r²SCAN run on MgPtAu₄ (P6̄) finished: shear modulus = 30 GPa, Young's modulus = 84 GPa